{"formula": "germanium disulfide", "sg": "P6₂22", "experiment": "GeS2 (amorphous): optical gap 3.07 eV", "xc": "HSE03", "theoretical band gap [eV]": 1.79}
{"formula": "Sc2TaNbO8", "sg": "P2", "case": "-2.4% uniaxial strain along [100]", "xc": "DFT (LDA)", "theoretical minimum direct energy gap [eV]": 3.661}
{"formula": "AlB3N3P", "sg": "P3m1", "xc": "PBE+D3(BJ)", "ΔHf [eV atom⁻¹]": -0.17}
{"formula": "hcp La", "sg": "P63/mmc", "case": "+1.6% biaxial strain in the (0001) plane, other dimensions held", "xc": "TPSS", "remark": "doubtful", "avg. Fermi velocity vF [10⁵ m/s]": 3.321}
{"formula": "c-boron nitride", "xc": "DFT-PBE", "directionally averaged hole effective mass (harmonic mean) [mₑ]": 0.525}
{"formula": "Li₂PbNAs", "sg": "P4/mmm", "case": "+1% biaxial strain in the (001) plane", "xc": "MACE-MPA-0 (machine-learned potential)", "strain energy per atom [meV/atom]": 1.511, "⟨σ∥⟩ (tension positive) [GPa]": 1.448}
{"formula": "V₃ReS₈", "sg": "P6̄m2", "case": "at 0.5 GPa", "xc": "PBE+D3(BJ)", "mean atomic volume [Å3/atom]": 16.3}
{"formula": "K2Ca2AsSb", "sg": "P4mm", "xc": "DFT-PBE", "stiffness matrix element C33 [GPa]": 32.61, "stiffness matrix element C44 [GPa]": 6.57, "Poisson's ratio (Voigt–Reuss–Hill average)": 0.283, "longitudinal sound speed in the polycrystalline material [km s⁻¹]": 3.544, "speed of sound (shear waves, polycrystal) [km s⁻¹]": 1.950, "elastic-constant Debye temperature TD [K]": 194.5}
{"formula": "Fe₃MnPtNi", "sg": "P4mm", "xc": "DFT-PBEsol", "remark": "doubtful", "mass density [g/cm3]": 11.36, "mean distance to the closest neighbouring atom [Å]": 2.486, "a-axis length [Å]": 2.559, "lattice parameter c [Å]": 10.63, "⟨dNN⟩ (Mn site, 14-fold coordination) [Å]": 2.639}
{"formula": "Mg₂Hg₂S₃Se", "sg": "P3m1", "xc": "SevenNet-l3i5 (machine-learned potential)", "lowest Γ-point phonon frequency excluding acoustic modes (imaginary reported as negative) [cm^-1]": 24.89}
{"formula": "VPd3", "sg": "Pm-3m", "xc": "SCAN", "lowest Γ-point phonon frequency excluding acoustic modes (imaginary reported as negative) [cm^-1]": 130.7}
{"formula": "HoNi₂Al₃", "sg": "P6/mmm", "xc": "DFT-PBE", "mean atomic volume [Å3/atom]": 15.8}
{"formula": "3C-SiC", "sg": "F-43m", "case": "+3% biaxial strain in the (001) plane", "experiment": "unstrained SiC (cubic, F-43m): smallest direct gap 6.0 eV (300 K)", "xc": "PBEsol+D3", "theoretical minimum direct energy gap [eV]": 4.368}
{"formula": "RuV₃O₈", "sg": "Cmmm", "xc": "CHGNet 0.3.0 (machine-learned potential)", "remark": "doubtful: it relaxed to a cell whose proportions differ from the given one's by over 8%", "lowest Γ-point phonon frequency excluding acoustic modes (imaginary reported as negative) [cm^-1]": 90.13}
{"formula": "L12 MgAg3", "sg": "Pm-3m", "xc": "DFT-PBEsol", "lowest Γ-point phonon frequency excluding acoustic modes (imaginary reported as negative) [cm^-1]": 107.3}
{"formula": "ordered Hf₀.₅Zr₀.₅N", "sg": "P4/mmm", "xc": "PET-OMAD-S (machine-learned potential)", "bulk modulus B [GPa]": 255}